{"compound": "Mg2Cd", "space_group": "C2/c", "method": "mBEEF", "volume [Å³/atom]": 21}
{"compound": "AlBr6Rb", "space_group": "P1", "method": "HSE06 hybrid DFT", "remark": "doubtful", "hole mass (harmonic mean over directions) [m_e]": 4.580}
{"compound": "hexagonal Pd2Ge", "space_group": "P-62m", "system": "-2% biaxial strain in the (0001) plane", "method": "DFT (PBEsol)", "lowest optical phonon at the zone centre (negative if imaginary) [cm⁻¹]": 62.60}
{"compound": "LiBr (lithium bromide)", "space_group": "P42/mnm", "method": "BLYP", "lowest optical phonon at the zone centre (negative if imaginary) [cm⁻¹]": 28.44, "mean electronic relative permittivity": 2.574, "long-wavelength refractive index (mean over directions)": 1.604, "birefringence (extraordinary less ordinary index)": 0.000, "observed": "LiBr (Fm-3m): refractive index 1.784 (at 589 nm, 298 K); LiBr (phase not stated): electronic permittivity 3.17 (4 K)"}
{"compound": "AsBi2Cs4PSr4", "space_group": "I4mm", "method": "DD-PBE0", "calculated band gap [eV]": 1.7}
{"compound": "Na2ScGaS4", "space_group": "I-4", "method": "HSE06 hybrid DFT", "calculated band gap [eV]": 3.9}
{"compound": "Cd2GaKSe4", "space_group": "I-4", "method": "DFT (PBEsol)", "remark": "doubtful", "hole mass (harmonic mean over directions) [m_e]": 2.810}
{"compound": "Al2IrMo3Ta2", "space_group": "P4mm", "method": "BEEF-vdW", "density of states within about 0.2 eV of the Fermi level [states/eV per atom]": 0.781}
{"compound": "As4Be2GeSn", "space_group": "I-4", "system": "+2% (001) biaxial strain", "method": "PET-OMat-S (machine-learned potential)", "remark": "without LO-TO splitting", "top optical phonon [cm-1]": 519}
{"compound": "AgAu2Zn", "space_group": "P4/mmm", "method": "r2SCAN+rVV10", "calculated band gap [eV]": 0.0}
{"compound": "BrHINa", "space_group": "Pm", "method": "r2SCAN meta-GGA", "density [g/cm³]": 3.042, "mean distance to the nearest neighbour [Å]": 2.121, "lattice constant a [Å]": 4.402, "lattice constant b [Å]": 4.265, "lattice constant c [Å]": 6.789, "β of the conventional cell [°]": 98.77}
{"compound": "BCu3Mg", "space_group": "P63/mmc", "method": "r2SCAN meta-GGA", "density of states within about 0.2 eV of the Fermi level [states/eV per atom]": 0.192}
{"compound": "tetragonal YC2", "space_group": "I4/mmm", "system": "-2% uniaxial strain along [110]", "method": "N12", "lowest optical phonon at the zone centre (negative if imaginary) [cm⁻¹]": 323.9}
{"compound": "GeMoPd", "space_group": "P-62m", "method": "MACE-MPA-0 (machine-learned potential)", "remark": "doubtful: it relaxed to a cell whose proportions differ from the given one's by over 8%", "energy of formation [eV/atom]": -0.2}
{"compound": "W", "space_group": "P6/mmm", "method": "GFN1-xTB (tight binding)", "remark": "without LO-TO splitting", "top optical phonon [cm-1]": 200}
{"compound": "O2Sb2Te", "space_group": "I4/mmm", "method": "r2SCAN meta-GGA", "remark": "without LO-TO splitting", "top optical phonon [cm-1]": 367}